Computed values

We ran DD-r²SCANH with spin-orbit coupling on Cs$_{2}$Se$_{4}$W [Pnma, no. 62] and found that its computed band gap E$_{g}$ is 2.96 eV.

We ran r²SCAN+rVV10 on the (110) facet of CdLi$_{2}$Sb [Fm$\bar{3}$m, no. 225] and found that its WF is 3.77 eV.

We ran HSE06 hybrid DFT on Ag$_{3}$LiO$_{6}$Pt$_{2}$ [C2/m, no. 12] and found that its enthalpy of formation is -0.63 eV atom⁻¹.

When the (001) facet of LuNiRu [Imma, no. 74] (spin polarisation off) is calculated with r2SCAN meta-GGA, the WF is 3.59 eV.

We ran r2SCAN meta-GGA on Ag$_{8}$Al$_{8}$GeMg$_{15}$Te$_{32}$ [I$\bar{4}$, no. 82] and found that its computed band gap with SOC is 1.61 eV.

We ran r2SCAN meta-GGA on Lu$_{2}$Mn$_{12}$P$_{7}$ [P$\bar{6}$, no. 174] and found that its mean atomic volume is 13.7 Å3/atom.

We ran r2SCAN meta-GGA on the (112) facet of Ga$_{5}$Ti$_{2}$Zr [I4/mmm, no. 139] and found that its WF is 4.15 eV.

When Sr7Cu16CoO24 [P1] is calculated with r²SCAN+U (remark: the magnetic order is undecided), the magnetic moment per atom is 0.06 μB per atom.